Simulation summary

compound, space group, method, remark, ΔEf [eV/atom]
PdNiGeSi, Pm, PBEsol, -, -0.5
monoclinic Hf2VTiSi4, Pm, rev-vdW-DF2, doubtful: it includes the strain energy of another functional's geometry, -0.6